DFT results

H1 Ho1 Se1 in P-6m2, hexagonal
functional: r²SCAN
wavenumber of the most intense infrared band: 1105 cm-1
maximum IR mode intensity: 3971 km/mol
infrared intensity sum: 4740 km/mol
wavenumber of the highest-lying longitudinal polar phonon: 1219 cm-1

Ag3AuTe2 in I4132
functional: r²SCAN
wavenumber of the most intense infrared band: 83 cm-1
maximum IR mode intensity: 316 km/mol
infrared intensity sum: 527 km/mol
wavenumber of the highest-lying longitudinal polar phonon: 180 cm-1

Mg2 O3 Zn1 in Cmc21, orthorhombic
functional: r²SCAN
wavenumber of the most intense infrared band: 422 cm-1
maximum IR mode intensity: 670 km/mol
infrared intensity sum: 3014 km/mol
wavenumber of the highest-lying longitudinal polar phonon: 692 cm-1

BaCu2Te2 in Pnma
functional: r²SCAN+rVV10 and r²SCAN
wavenumber of the most intense infrared band: 133 cm-1
maximum IR mode intensity: 90.2 km/mol
infrared intensity sum: 520 km/mol
wavenumber of the highest-lying longitudinal polar phonon: 173 cm-1